crystal & space group & system & method & result \\
\hline
tetragonal ordered MgS0.5Se0.5 & No. 123 & +1.5% uniaxial strain along [110], other dimensions held & DFT-PBEsol & lowest optical phonon at the zone centre (negative if imaginary) 85.04 cm⁻¹ \\
hcp Cu & - & at 3 GPa & GFN1-xTB (tight binding) & lowest optical phonon at the zone centre (negative if imaginary) 72.60 cm⁻¹ \\
tetragonal PtCu2Al3 & No. 123 & +1.12% shear strain between [001] and [100] & DFT-PBEsol & density of states within about 0.2 eV of the Fermi level 0.264 states/eV per atom; energy relative to the unstrained cell 0.469 meV/atom; shear stress 1.026 GPa \\
monoclinic ZrGeSi4N8 & No. 6 & - & PBE0@PBE & theoretical smallest direct gap 4.722 eV \\